Computed values

gas-phase reaction Ru(chd)(CO)2 + Si(CH3)(OSiH3)3 → Ru(Si(OSiH3)3)(CH3)(chd)(CO)2, second reactant: a molecular model of a methyl; surface modeled: a low-k organosilicate; chd: 1,3-cyclohexadiene / ωB97M-V//ωB97X-D3(BJ) / Eckart tunneling factor at the highest transition state (100 °C): 1 / Eckart tunneling factor at the highest transition state (200 °C): 1 / Eckart tunneling factor at the highest transition state (300 °C): 1 / Eckart tunneling factor at the highest transition state (400 °C): 1
orthorhombic TaCoB$_2$ in Pnma, no. 62, r2SCAN structure, axes b < a < c / LAK + Boltzmann transport with a constant mean free path (remark: not checked against measurements) / transverse orbital magnetoresistance Δρ/ρ (averaged over three axes, with field times mean free path at 100 T nm): 2.9 % / transverse orbital magnetoresistance Δρ/ρ (averaged over three axes, with field times mean free path at 1000 T nm): 90 % / longitudinal orbital magnetoresistance Δρ/ρ (averaged over three axes, with field times mean free path at 100 T nm): 0.90 % / longitudinal orbital magnetoresistance Δρ/ρ (averaged over three axes, with field times mean free path at 1000 T nm): 15 %
clean copper (111) surface, tetrakis(dimethylamido)zirconium adsorbed on a full inhibitor layer of acetic acid (bound by AcOH → C2H3O2* + ½ H2; 6.7 per nm²), less one molecule per cell,, 1.48 nm² cell / transition-state theory on optB88-vdW//r2SCAN+rVV10 (remark: not checked against measurements; with estimated vibrations) / Arrhenius activation energy of molecular desorption (250 °C): 0.88 eV / log10 of the rate constant of molecular desorption in s⁻¹ (150 °C): 8.5 / log10 of the rate constant of molecular desorption in s⁻¹ (250 °C): 10.5 / log10 of the rate constant of molecular desorption in s⁻¹ (350 °C): 11.9
bare C54-TiSi2(001), N atom (bonded to O, and to 2 Si and Ti of the surface) of intact adsorbed NO, coverage 0.64 per nm² / RPBE ΔSCF on r2SCAN+rVV10 geometries (remark: its lab check passed, but had no case like this; the thin slab distorts; the surface is metastable, as it has a lower form; at best metastable, as a reacted form is lower) / core-level N 1s binding energy (from the Fermi level, calibrated to one measured line): 398.67 eV